loss of one H atom from adsorbed COH to the Mo(321) surface, leaving CO* and H* by harmonic transition-state theory on rev-vdW-DF2 (remark: this method missed its lab check on barriers) => log10(k1/s⁻¹), forward step, T = 200 °C 9.5, log10(k1/s⁻¹), forward step, T = 300 °C 10.1, log10(k1/s⁻¹), forward step, T = 400 °C 10.6, lg(k_rev/s⁻¹) at 300 °C, site-normalised, unit coverages -1.8
bare C54-phase TiSi2(001), HfCl4 adsorbed on a full inhibitor layer of butanal (bound by butanal → C4H7O* + H*; 3.8 per nm²), A = 1.57 nm², P = 10 Pa by transition-state theory on rev-vdW-DF2//r²SCAN+rVV10 (remark: not checked against measurements; the inhibitors move aside, over an unknown barrier; the slab has a lower form; with estimated vibrations) => log10 of the equilibrium site occupancy (fraction of sites) by the intact molecule at 250 °C, neglecting reactions -1.6
Si(001)-(2×1):H surface (termination intact outside the sites involved), band of the rock of GeH3 bonded to Ge (mixed with the rock of GeH3 bonded to Si; 2 modes per cell) at the reacting site after the step Ge2H6(g) → GeH3* + GeH3* (at neighbouring atoms of two dimers in one row (bare Si and bare Ge)), computational cell 2.4 nm² in area by r²SCAN+rVV10 (remark: not checked against measurements; this method's intensities are noisy on Si and Ge, and weak ones by twofold or more; the product may have lower forms) => infrared band strength per cell for out-of-plane polarisation 2.9 km/mol
exchange reaction TaCl5(g) + Si2H6(g) → TaHCl4(g) + SiH3SiH2Cl(g) by transition-state theory with Eckart tunneling on ωB97M-V//ωB97X-D3(BJ) (remark: not checked against measurements) => decadic logarithm of the reaction rate constant in cm³ per molecule per second at 100 °C in the high-pressure limit -24.9, decadic logarithm of the reaction rate constant in cm³ per molecule per second at 200 °C in the high-pressure limit -22.6, decadic logarithm of the reaction rate constant in cm³ per molecule per second at 300 °C in the high-pressure limit -21.1, decadic logarithm of the reaction rate constant in cm³ per molecule per second at 400 °C in the high-pressure limit -20.0
Cu3Au-type Pd3Sn, r2SCAN-optimized geometry by r²SCAN + SOC + Boltzmann transport with a constant relaxation time (remark: the same calculation in r2SCAN missed its lab check on Hall coefficients for a constant mean free path) => 295 K ordinary Hall coeff. (low field, − for electrons, + for holes) 40.6 ×10⁻¹⁰ m³/C
gas-phase dissociation ZnEt2(OH2)⁻ (in loosely held pieces) → ZnEt(OH2) + C2H5⁻ by ωB97M-V//ωB97X-D3(BJ) (remark: not checked against measurements; the ion is at best metastable; a dipole-bound anion wouldn't show in this basis) => reaction energy for dissociation at 0 K 2.79 eV
aqueous complexation reaction [Ru(H2O)6]³⁺ + C5H10NO2S⁻ = [Ru(C5H10NO2S)(H2O)3]²⁺ + 3 H2O, ligand, in any protonation state: L-methioninate by PBE0-D3(BJ)/SMD//B3LYP-D4 with 12 explicit outer waters (remark: the same calculation in ωB97M-V/SMD missed its lab check; the method's mean absolute error on like measurements is 2.2 log units) => log10 of the stability constant at 25 °C 24.1
amorphous phase of InGaZnO4 (3 K/ps quench), In atom (bonded to 6 O at 2.09 to 2.28 Å), non-defective cell, melt-quench realization 7 by HSE06 on r²SCAN geometries (remark: such values missed their lab check, which had only other elements; a learned potential made the glass) => QCC C_Q for In-115 -179 MHz